Calculated properties

Q: What does r²SCANh give for Zn15PbSi16As16P16 [C2]?
A: The calculated band gap including spin-orbit coupling is 0.93 eV, the mass per unit volume is 4.24 g/cm3 and the E_hull (compound itself excluded from the hull) is 37 meV atom⁻¹.

Task: estimate the HSE06 result for ordered Hf3Ge0.125Si0.875O8 [P-42m].
Answer: calculated band gap including spin-orbit coupling 6.31 eV

Q: What does HSE06 give for CaMg15Nb32O96 [C2]?
A: The calculated band gap including spin-orbit coupling is 5.22 eV.

Task: estimate the HSE06 result for Zr7Mo16SiO64 [C2/m].
Answer: calculated band gap including spin-orbit coupling 4.30 eV